Computed values

Within VASP (PBE), an isolated Sb atom in bulk Ag subjected to −1.5 GPa at 290 °C (remark: positive pressure is hydrostatic tension) is found to have a lattice relaxation volume of the solute of 7.69 Å³, a jump-rate prefactor of 1.93 THz, an activation energy Q for solute diffusion of 1.37 eV and a log₁₀[D_solute/(cm² s⁻¹)] of -14.20.